First-principles data

Crystal & Space group & System & Theory & Ionization potential [eV] \\
\hline
MnTlAs3S6(11-20) & No. 159 & outermost layer S, subsurface As, S, S (out of AsS), As and TlMnS, from the bulk band edges & r²SCAN & 5.66 \\
In2BaSe4(001) & No. 70 & outermost layer half a layer of Ba, subsurface Se, In2Se2, Se, Ba and Se, from the bulk band edges & r2SCAN+rVV10 & 4.53 \\
wurtsalt ZrZnN2(11-20) & - & outermost layer ZrZnN2, subsurface ZrZnN2, from the bulk band edges & HSE & 4.61 \\
MgZn3S4 & Pm & (001) surface, ending in ZnS over MgS, from the bulk band edges & r²SCAN & 6.76 \\
ZnBeSi2P4(110) & No. 82 & outermost layer BeSiP2, subsurface ZnSiP2, from the bulk band edges & r²SCAN & 5.80 \\
V4Al2O9(100) & No. 15 & outermost layer O, subsurface V2O2, from the bulk band edges & r2SCAN+U & 5.47 \\
LaYO3 & Ibca & (111) surface, ending in 2 O over O, from the bulk band edges & HSE & 6.21 \\
defect chalcopyrite Ga2MnSe4(001) & - & outermost layer half a layer of Ga, subsurface 2 Se, from the bulk band edges & HSE & 6.24 \\
InZnAgSe3(010) & No. 8 & outermost layer InZnAgSe3, subsurface InZnAgSe3, from the bulk band edges & HSE & 5.63 \\
cubic double perovskite GaSr2SbO6(100) & - & outermost layer GaSbO4, subsurface Sr2O2, from the bulk band edges & HSE & 6.70 \\
VTiF6(110) & No. 225 & outermost layer 2 F, subsurface TiVF2, from the bulk band edges & HSE & 5.90 \\
AlInO3(10-11) & No. 194 & outermost layer half a layer of In, subsurface 2 O, from the bulk band edges & r²SCAN & 5.82 \\